Computed values

SiSn (space group P-6m2), (0001) surface, 7.0 Å film, hydrogen-capped | GGA-PBE | electron affinity: 4.2 eV
orthorhombic palladium disulfide, ultrathin sheet, 2-layer | DFT-LDA | electron affinity: 4.8 eV
TiSnSe4 (space group Imma), (110) surface, 5.3 Å film | r²SCAN | electron affinity: 5.2 eV
InGaAlAs<sub>3</sub> (space group P3m1), (11-20) surface plane, 4.2 Å thin film | GGA-PBE | electron affinity: 3.6 eV